Simulation summary

compound, space group, method, result
Fr2HgCl4, I4/mmm, r2SCAN + SOC, E_g (r2SCAN+SOC) 1.83 eV
intermetallic Cu2AgZn2, C2/m, r²SCAN, hyperbolic bandwidth 0.00 eV; mean imaginary dielectric constant ε₂ due to interband transitions at wavelengths of 800 to 2500 nm 19